Calculated properties

Compound  Symmetry  Method  Remark  Result
intermetallic CePt<sub>8</sub>  No. 166  r2SCAN meta-GGA  the magnetic order is undecided  largest atomic moment 0.84 μB; magnetisation 0.00 T; size of the spin polarisation at Fermi level 0.00 %; lead of parallel spins over the best other order -1 meV per magnetic atom
Al<sub>2</sub>SbAs  No. 31  r2SCAN+rVV10  -  density 4.04 g/cm³; cohesive energy 3.74 eV/atom